Calculated properties

Within r2SCAN+rVV10, Cs2YbCl4 (space group I4/mmm) is found to have a bulk over shear modulus of 2.40, a longitudinal sound speed of 2.96 km/s, a transverse sound speed of 1.53 km/s, a mean sound speed of 1.72 km/s, a Debye temperature of 157 K and a minimum lattice thermal conductivity of 0.32 W/(m K).
Within r²SCAN, Hf3FeRu4 (space group P4/mmm) is found to have a states at Fermi level with spin-orbit coupling of 0.25 per eV per atom and a cohesive energy with spin-orbit coupling of 6.50 eV/atom.
Cd3 Mn2 Te5 (space group I$\bar{4}$m2, #119) was studied in HSE, where its theoretical least direct gap equals 2.27 eV and its theoretical band gap with spin-orbit coupling equals 2.07 eV.
B4 Pt1 Y1 (space group I4/mmm, #139) was studied in r²SCAN, where its mean Bader basin volume (Y) equals 13.6 Å³, its mean Bader basin volume (Pt) equals 18.3 Å³ and its mean Bader basin volume (B) equals 8.7 Å³.